Simulation summary

- CdSe [P42/mnm], (101) surface, 11.2 Å film: HISS (remark: doubtful: it includes the strain energy of another functional's geometry) γ_surf 0.36 J/m²
- tetragonal cobalt gallium germanide Co4Ga3Ge [P4/mmm, tetragonal], (110) face, film thickness 8.0 Å: LDA (remark: doubtful: it includes the strain energy of another functional's geometry) γ_surf 1.72 J/m²
- Ni2AuAgSn4 [C2/m], (010) surface, 6.1 Å film: r2SCAN+rVV10 γ_surf 1.21 J/m²
- HgZn2S2Se [R3m], (11-20) surface, 5.9 Å film: r2SCAN+D3(BJ) γ_surf 0.44 J/m²
- hexagonal francium arsenide Fr3As [P63/mmc, hexagonal], (0001) face, film thickness 11.3 Å: r2SCAN γ_surf 0.15 J/m²
- tetragonal calcium hafnium vanadium oxide CaHfV2O8 [I-4m2, tetragonal], (100) face, film thickness 10.5 Å: r2SCAN γ_surf 0.55 J/m²
- monoclinic calcium gallium iodide CaGaI3 [C2/m, monoclinic], (110) face, film thickness 19.4 Å: PBEsol γ_surf 0.19 J/m²
- orthorhombic yttrium indate (YInO3) [Pnma, orthorhombic], (001) face, film thickness 10.9 Å: MACE-MPA-0 (machine-learned potential) γ_surf 1.29 J/m²
- tetragonal intermetallic WPd3 [I4/mmm, tetragonal], (100) face, film thickness 7.7 Å: WC (remark: doubtful: it includes the strain energy of another functional's geometry) γ_surf 2.53 J/m²
- CrB-type zirconium monosilicide, (100) face, film thickness 11.2 Å: HISS (remark: doubtful: it includes the strain energy of another functional's geometry) γ_surf 2.62 J/m²
- monoclinic BaAuSbTe3 [P21/m, monoclinic], (010) face, film thickness 8.9 Å: r2SCAN γ_surf 0.24 J/m²
- orthorhombic zirconium diphosphate (ZrP2O7) [Pnnm, orthorhombic], (001) face, film thickness 8.2 Å: r2SCAN γ_surf 1.35 J/m²